Within ωB97X-D3(BJ), gaseous RuI2(CO)3⁺ (doublet, rearranged, cation of: tricarbonyldiiodoruthenium) is found to have a minimum internuclear distance r_min(Ru–I) of 2.612 Å and a minimum internuclear distance r_min(Ru–C) of 1.846 Å.